Compound & Space group & Case & Functional & Remark & Result \\
\hline
HfTi3O8 & Immm & - & PET-MAD-S 1.6 (machine-learned potential) & - & volume per atom 10.9 Å^3/atom \\
Pd4InBi & #187 & 8 GPa & DFT (PBE) & - & computed bandgap 0.00 eV \\
In2AlSb3 & #119 & - & DFT (PBEsol) & - & ΔE_f -0.08 eV atom⁻¹ \\
ordered Sn0.2Si0.3Ge0.5 & #160 & (11-20) in-plane biaxial strain of -0.75% & DFT (PBE) & - & near-Fermi-level density of states (DOS, window half-width ≈ 0.2 eV) 0.057 states/eV per atom; strain energy 1.268 meV/atom; direction-averaged in-plane stress σ_ip (positive for tension) -1.006 GPa \\
lithium zinc phosphide & #216 & +2.25% strain along [110], no Poisson relaxation & PET-MAD-S 1.6 (machine-learned potential) & - & strain energy 3.497 meV/atom; stress along the uniaxial loading direction (positive for tension) 3.068 GPa \\
SrAg2O2 & #141 & - & r2SCAN meta-GGA & - & lowest zone-centre optic mode frequency (negative when imaginary) 33.18 cm^-1 \\
Sn4S2TeSe & #6 & - & optB88-vdW & doubtful: the k-points may have missed a band edge, or a crossing of bands & effective mass of electrons 0.34 m0 \\
ScGe2SbTe5 & #156 & - & rVV10 & - & lattice parameter along the a axis 4.283 Å; c 17.28 Å; ρ_calc 5.744 g/cm^3; mean nearest-neighbour (NN) spacing 2.963 Å \\
Cr3SnN & R-3m & -1% biaxial strain in the (11-20) plane & MS2 & - & near-Fermi-level density of states (DOS, window half-width ≈ 0.4 eV) 0.769 states/eV per atom; maximum site-projected spin moment 1.763 μB \\
Th2N2Se & #139 & using the Th2N2Te cell parameters & HSE03 & - & computed bandgap 2.42 eV \\
ordered In0.625Sc0.375N & #35 & (010) in-plane biaxial strain of -0.75% & DFT (PBEsol) & - & maximum distance from N to its first-shell neighbors 2.170 Å; lattice strain Δd/d_0 of the (010) planes 0.685 % \\
LiCoTi2F11 & #12 & - & PBE+U & - & net magnetic moment μ 0.20 μ_B/atom \\
Ge3C & P63mc & - & PET-OMat-S (machine-learned potential) & - & single-crystal elastic constant C44 49.38 GPa \\
SrPbRu2O6 & #121 & (110) in-plane biaxial strain of +2% & DFT (PBEsol) & - & near-Fermi-level density of states (DOS, window half-width ≈ 0.2 eV) 0.553 states/eV per atom; spin polarization ratio near the Fermi energy -25.09 %; maximum site-projected spin moment 0.822 μB; strain energy 9.292 meV/atom; direction-averaged in-plane stress σ_ip (positive for tension) 6.133 GPa \\
BaPbTi2O6 & #107 & - & MACE-MPA-0 (machine-learned potential) & - & ΔE_f -2.85 eV atom⁻¹ \\
BaAl2HfO6 & #155 & - & DFT (PBEsol) & - & volume per atom 10.8 Å^3/atom \\
VSe & P63mc & - & DFT-LDA & - & near-Fermi-level density of states (DOS, window half-width ≈ 0.2 eV) 0.736 states/eV per atom; ⟨v_F⟩ 2.609 10⁵ m/s; spin polarization ratio near the Fermi energy 80.90 %; maximum site-projected spin moment 2.902 μB \\
CdZn2In2O6 & #160 & (11-20) in-plane biaxial strain of -0.8% & DFT (PBEsol) & doubtful & hole effective mass m_h* harmonically averaged over directions 1.016 m0 \\
NaMgPO3 & #15 & using the NaMgBO3 cell parameters & optB86b-vdW & - & near-Fermi-level density of states (DOS, window half-width ≈ 0.4 eV) 0.151 states/eV per atom \\
Sn3SeTe2 & #164 & +2.4% biaxial (0001) strain at constant perpendicular cell length & DFT (PBE) & without LO-TO splitting & highest phonon wavenumber at q = 0 (without LO–TO splitting) 129 cm^-1 \\
C15 HfCr2 & - & - & PET-MAD-S 1.6 (machine-learned potential) & - & lowest zone-centre optic mode frequency (negative when imaginary) 140.3 cm^-1 \\
Cd4SSeTe2 & P3m1 & -1.5% biaxial strain in the (0001) plane & DFT (PBE) & - & strain energy 3.460 meV/atom; direction-averaged in-plane stress σ_ip (positive for tension) -1.105 GPa \\
L12 Pt3Ga & - & - & RPBE & doubtful & ⟨v_F⟩ 3.574 10⁵ m/s \\
PbSi & #186 & - & DFT (PBE) & - & total energy with respect to the I-4m2 structure -97.17 meV/atom \\